DFT results

[PBEsol] IrHfSi [P-62m]: heat of formation = -1.11 eV atom⁻¹
[mBEEF] Al3NiCoIrZr3 [P-62m]: heat of formation = -0.80 eV atom⁻¹
[HSE06] Fe7Ni [I4/mmm] (remark: doubtful: it includes the strain energy of another functional's geometry): heat of formation = -0.02 eV atom⁻¹
[PBEsol] Mn4FeCo3 [Pmmm]: heat of formation = 0.04 eV atom⁻¹
[PET-OMat-S (machine-learned potential)] Al4OsLa [Pmma]: heat of formation = -0.53 eV atom⁻¹
[PBEsol] CdLaCsSe3 [Cmcm]: heat of formation = -1.40 eV atom⁻¹
[SevenNet-0 (machine-learned potential)] GaAlCs2C4O12 [P-1]: heat of formation = -1.81 eV atom⁻¹
[PBEsol] GaNi9Ge2 [I4/mmm], I4/mmm order with 67% unlike pairs: heat of formation = -0.34 eV atom⁻¹
[TPSS] Pt2HfS2Se4 [P-3m1] (remark: doubtful: it includes the strain energy of another functional's geometry): heat of formation = -0.75 eV atom⁻¹
[MACE-MPA-0 (machine-learned potential)] TiSi4C5 [R3m]: heat of formation = -0.20 eV atom⁻¹
[r2SCAN+D3(BJ)] Ga8Se5S3 [P3m1]: heat of formation = -0.73 eV atom⁻¹
[WC] CoRh [C2/m] (remark: doubtful: it includes the strain energy of another functional's geometry): heat of formation = 0.08 eV atom⁻¹
[OFR2] Mg4Rh8Al3Si [Pm-3m] (remark: doubtful: it includes the strain energy of another functional's geometry): heat of formation = -0.81 eV atom⁻¹
[r2SCAN+D3(BJ)] CaHgGe [P63/mmc] (remark: doubtful: it includes the strain energy of another functional's geometry): heat of formation = -0.53 eV atom⁻¹
[HSE06] SnMoS4 [P2/m] (remark: doubtful: it includes the strain energy of another functional's geometry): heat of formation = -0.37 eV atom⁻¹
[LDA] Ti2Mo3 [R-3m]: heat of formation = -0.18 eV atom⁻¹
[SevenNet-l3i5 (machine-learned potential)] InAlPt2Ta2 [P-4m2]: heat of formation = -0.50 eV atom⁻¹
[LDA] InCo2Zr [Fm-3m]: heat of formation = -0.36 eV atom⁻¹
[PET-MAD-S 1.6 (machine-learned potential)] Sn5PbSe8 [C2/m] (remark: doubtful: it includes the strain energy of another functional's geometry): heat of formation = -0.41 eV atom⁻¹
[r²SCAN] Au3Cu [Pmmn]: heat of formation = -0.01 eV atom⁻¹; vs experiment: Au3Cu (phase not stated): formation enthalpy -16.1 kJ/mol (298 K)
[r²SCAN] VTi5C6 [C2/m]: heat of formation = -0.98 eV atom⁻¹
[LDA] SnSi3 [P-4m2] (remark: doubtful: it includes the strain energy of another functional's geometry): heat of formation = 0.12 eV atom⁻¹
[OFR2] HgBiP [R3m]: heat of formation = 0.14 eV atom⁻¹
[HSE06] Pd2AgGe [P4/mmm] (remark: doubtful: it includes the strain energy of another functional's geometry): heat of formation = -0.29 eV atom⁻¹
[MACE-MPA-0 (machine-learned potential)] Au4NbMg3 [P4/mmm]: heat of formation = -0.44 eV atom⁻¹
[MACE-MPA-0 (machine-learned potential)] Sn4PdNiRu2Ta4 [I-4]: heat of formation = -0.14 eV atom⁻¹
[PBEsol] AgAuY [I4mm]: heat of formation = -0.64 eV atom⁻¹
[HSE06] Au2CdGeS4 [Amm2] (remark: doubtful: it includes the strain energy of another functional's geometry): heat of formation = -0.14 eV atom⁻¹
[HSE06] Sn2Ir3Sc2 [R3m]: heat of formation = -0.95 eV atom⁻¹
[LDA] GaCo4U [F-43m]: heat of formation = -0.23 eV atom⁻¹
[r2SCAN+rVV10] BSe [F-43m]: heat of formation = 0.94 eV atom⁻¹
[PBEsol] Sr2MgAl3 [Cm]: heat of formation = -0.20 eV atom⁻¹